Calculated properties

* monoclinic HfO2 (P21/c), N on O's site next to N on O's site, on the O site with 3 Hf neighbours at a mean 2.08 Å and the O site with 3 Hf neighbours at a mean 2.08 Å, net spin 1 μB at charge +1 and 0 μB at charge 0: HISS (remark: it has rearranged away from the named sites; one charge is never the lowest (negative U); the host also self-traps holes; such values missed their lab check) vertical transition energy for radiative hole capture, initial charge state 0 1.98 eV, vertical photoionization energy for hole emission from charge state +1 4.87 eV
* interstitial H in amorphous In-Sn-Zn oxide (In:Sn:Zn = 3:1:2), Fermi level at the conduction band minimum, against ½H2: HSE06 (relaxed in HSE06) (remark: a learned potential made the glass; the activation energy is too high, to judge by measurements on In-Ga-Zn oxides) σ(E_f,min + Em,LR) over samples, q = +1 0.11 eV
* reaction Mo(C6H6)2* → Mo(cyclo[CCHCHCHCHCH])(C6H6)* + H* on Mo(321) precovered with 10.8 NH per nm², 1.67 nm² cell: harmonic transition-state theory on RPBE//rev-vdW-DF2 (remark: an adsorbed state may be short-lived; it may split as it lands; may be too fast, as any rise to the separated fragments isn't counted; the reactant is unbound in this method, so this means little) log₁₀ of the forward rate constant kf (s⁻¹) at 200 °C 2.3, log₁₀ of the forward rate constant kf (s⁻¹) at 300 °C 4.0, log₁₀ of the forward rate constant kf (s⁻¹) at 400 °C 5.3
* zinc-blende gallium antimonide (F-43m, #216), H(i) center, charge +1, atom: Sb with 1 H at 1.76 Å and 3 Ga at 2.67 Å, 1.8 Å from the defect: PBEsol ΔSCF on r2SCAN geometries (remark: such values missed their lab check, which had only other elements; one k-point can split like atoms by about 0.3 eV; less sure, as charge may have moved towards the hole) Sb 3d core-level shift relative to the perfect crystal 0.69 eV
* gaseous WOCl4(py), name: tetrachlorooxo(pyridine)tungsten: binary-encounter-Bethe (BEB) theory on G0W0 levels//ωB97X-D3(BJ) (remark: not checked against measurements) σ_ion (total, electron impact, 100 eV) 31.9 Å², σ_ion (total, electron impact, 200 eV) 25.2 Å², σ_ion (total, electron impact, 500 eV) 14.7 Å², σ_ion (total, electron impact, 1000 eV) 8.92 Å²
* Si-H bond oxidation of Si(OH)3-H by H2O2 together with F⁻ in water, 3 further explicit waters, etchant at 1 mol/L, its parts already together, multistep oxidation: ωB97M-V/SMD//B3LYP-D4 (remark: this method missed its lab check; the change with temperature is unreliable; probably too high, as this functional overestimates saddles with a long O-O bond) Gibbs free energy barrier at 80 °C (largest rise from the reactants or any preceding minimum) 113.1 kJ mol⁻¹, common logarithm of the transition-state theory (TST) rate per bond per second with 1 molar pre-associated etchant at 80 °C -3.9
* elementary step CCHCHCHC* → CCHCCHC* + H* on the Si-terminated (210) surface of TiSi (cell with b < c < a): optB88-vdW//rev-vdW-DF2 (remark: not checked against measurements) ΔE_rxn (species adsorbed separately) 0.41 eV
* a-In-Zn-O (cation ratio In:Zn = 5:1), In atom (bonded to 6 O; to 7 O without the defect; 3.50 Å from the defect) at an O vacancy with one H 2.1 Å away (charge -1; as H on metal; the missing O was bonded to 3 In; the metals nearest to the vacant site are In at 1.7 Å, In at 1.8 Å, In at 2.2 Å, In at 3.6 Å and In at 3.9 Å): LAK on r2SCAN geometries (remark: such values missed their lab check, which had only other elements; a learned potential made the glass; the structure isn't a minimum in HSE06; metals trap two of the electrons, and in HSE06 such forms are almost never as stable as charge +1) ¹¹⁵In nuclear quadrupole coupling constant (C_Q) 181 MHz